r2SCAN gives Ra2ScUO6 (Fm-3m) a mean atomic volume of 15.9 Å³ per atom.

r²SCAN+U gives MnTcI2Br4 (C2) a mean atomic volume of 33.9 Å³ per atom.

r²SCAN+rVV10 predicts that Cr5O12Cl3 (R3) has a mean atomic volume of 16.7 Å³ per atom.

HSE06 gives NaP2ON3 (P1) a mean atomic volume of 11.8 Å³ per atom.

r2SCAN predicts that Sr2GaOsO6 (P4/mmm) has a mean atomic volume of 12.1 Å³ per atom.

r2SCAN gives GdYF6 (P-3) a mean atomic volume of 13.7 Å³ per atom.

r2SCAN predicts that PdAs2O6 (P-31m) has a mean atomic volume of 10.6 Å³ per atom.

r2SCAN gives Rb3LaF6 (P-3m1) a mean atomic volume of 20.7 Å³ per atom.